Simulation summary

According to HSE06, the (001) CaIn2Ni surface in Cmcm, #63 (thickness t = 3.8 Å) (remark: doubtful: it includes the strain energy of another functional's geometry) has a surface formation energy of 1.14 J m⁻².
According to r2SCAN+rVV10, the (10-10) surface of MgNi2In in P63/mmc (11.1 Å film) has a surface formation energy of 2.02 J m⁻².
At the HSE06 level, the (10-10) GeSi2Ti6 surface in P-62m, #189 (thickness t = 11.9 Å) (remark: doubtful: it includes the strain energy of another functional's geometry) shows a surface formation energy of 2.58 J m⁻².
According to r²SCAN, the (100) CrV7 surface in I4/mmm, #139 (thickness t = 10.4 Å) has a surface formation energy of 2.73 J m⁻².
At the PBEsol level, the (010) Al4MoRu surface in Cmmm, #65 (thickness t = 16.9 Å) shows a surface formation energy of 1.16 J m⁻².
According to r2SCAN+SOC, the (11-20) surface of LaPt4CuGa2 in R-3m (4.2 Å film) (remark: doubtful: it includes the strain energy of another functional's geometry) has a surface formation energy of 1.36 J m⁻².
According to HSE12s, the (10-10) Cu2Ni surface in P-3m1, #164 (thickness t = 10.8 Å) (remark: doubtful: it includes the strain energy of another functional's geometry) has a surface formation energy of 1.61 J m⁻².
According to PBEsol, the (100) Ag2InSr2 surface in C2/c, #15 (thickness t = 15.4 Å) has a surface formation energy of 0.63 J m⁻².
At the HSEsol level, the (11-20) surface of TaAlN2 in P3m1 (7.8 Å film) (remark: doubtful: it includes the strain energy of another functional's geometry) shows a surface formation energy of 1.27 J m⁻².
According to r²SCAN, the (100) Ag2CuSbSe4 surface in I-42m, #121 (thickness t = 8.6 Å) has a surface formation energy of 0.49 J m⁻².
According to r²SCAN, the (100) In2ScY2 surface in P4/mbm, #127 (thickness t = 15.6 Å) has a surface formation energy of 1.41 J m⁻².
At the MACE-MPA-0 (machine-learned potential) level, the (110) Au5Ti3 surface in P4/mmm, #123 (thickness t = 4.8 Å) shows a surface formation energy of 1.00 J m⁻².
According to PBEsol, the (110) CeSe3Yb surface in Cmcm, #63 (thickness t = 11.4 Å) has a surface formation energy of 0.84 J m⁻².
At the HSEsol level, the (110) surface of Fe4Pt3Ni in P4/mmm (5.6 Å film) (remark: doubtful: it includes the strain energy of another functional's geometry) shows a surface formation energy of 2.37 J m⁻².
According to HISS, the (11-20) NiPt2Ru3 surface in P3m1, #156 (thickness t = 5.4 Å) (remark: doubtful: it includes the strain energy of another functional's geometry) has a surface formation energy of 2.75 J m⁻².
At the r²SCAN level, the (001) facet of scandium monogermanide (ScGe) in Pnma, #62 (thickness t = 5.4 Å) shows a surface formation energy of 1.65 J m⁻².